Calculated properties

Formula & Case & Theory & Remark & Result \\
\hline
a Si vacancy near the interface of Si3N4 on Si(111) & 7.0 Å into the Si from interface 1, at a site bonded to 4 Si & HSE06 & one site in one model; one charge is only metastable; this method missed its lab check & vertical level above valence band of Si (charge +1 to 0) 0.21 eV; relaxation energy after the vertical transition (charge +1 to 0) 0.28 eV; mass-weighted displacement ΔQ between the charge states (+1/0) 4.9 amu^½ Å \\
interstitial hydrogen near the Si(001)/SiO2 interface (model 2) & d = 1.4 Å into Si from interface 1, 2-fold Si coordination for q = +1, 1-fold for q = -1 & HSE06 & one site in one model; includes a wider rearrangement of the stack; this method missed its lab check & vertical level above valence band of Si (charge 0 to -1) 1.24 eV; relaxation energy after the vertical transition (charge 0 to -1) 0.33 eV; vertical level above valence band of Si (charge -1 to 0) 0.50 eV; relaxation energy after the vertical transition (charge -1 to 0) 0.41 eV; mass-weighted displacement ΔQ between the charge states (0/-1) 2.9 amu^½ Å \\
interstitial Si near the interface of HfO2/SiO2 on Si(001) & 2.6 Å into the amorphous SiO2 from interface 1, the upper (001) face of Si against SiO2, bonded to 2 O at charge +2, bonded to 1 O + 2 Si at charge -2 & HSE06 & one site in one model; one charge is only metastable; includes a wider rearrangement of the stack; the defect moves or rebonds away from this site; this method missed its lab check; includes rebonding & vertical level above valence band of Si (charge +1 to 0) 1.06 eV; relaxation energy after the vertical transition (charge +1 to 0) 1.65 eV; mass-weighted displacement ΔQ between the charge states (+1/0) 16.3 amu^½ Å \\